Calculated properties

* Na$_{3}$InO$_{3}$ [P2$_{1}$/c, #14]: r2SCAN volumetric mass density 3.68 g/cm3, energy relative to the most stable decomposition products 53 meV per atom, cohesive energy of the solid 3.62 eV/atom
* Ti$_{2}$ZnGe$_{3}$ [Amm2, #38]: r2SCAN volumetric mass density 6.69 g/cm3, energy relative to the most stable decomposition products 46 meV per atom, cohesive energy of the solid 4.14 eV/atom, DOS at E$_{F}$ 0.47 per eV per atom
* Mg$_{3}$CdS$_{4}$ [P-43m, #215]: r²SCAN+rVV10 volumetric mass density 2.83 g/cm3, energy relative to the most stable decomposition products 43 meV per atom, cohesive energy of the solid 3.81 eV/atom
* MgCd$_{2}$Te$_{3}$ [Cc, #9]: r2SCAN volumetric mass density 5.03 g/cm3, energy relative to the most stable decomposition products 2 meV per atom, cohesive energy of the solid 2.51 eV/atom